Simulation summary

Compound & Case & Method & Ground-state Bader charge of Ir [e] & Atoms-in-molecules (AIM) charge on Ir with the core vacancy present and its charge counted [e] \\
\hline
clean (111) surface of iridium & surface Ir atom (bonded to 9 Ir, and to Hf of the adsorbate; level with the adsorbate-free surface's top heavy atom) beside intact adsorbed HfCl4, coverage 0.98 per nm² & r2SCAN on r2SCAN+rVV10 geometries & -0.44 & -0.56 \\